cubic Ag₃PO₄ (uniaxial [001] strain of +1.6%) was studied in DFT-r2SCAN, where its median photon energy of the optical transitions equals 8.257 eV, its energy difference ΔE with respect to the unstrained lattice equals 0.550 meV atom⁻¹ and its tension-positive uniaxial stress equals 0.901 GPa.
Within TASK, HfSe₃ (hafnium selenide) (P2₁/m, #11) (biaxial ε_∥ = -2%, (001) plane) is found to have a median photon energy of the optical transitions of 4.975 eV.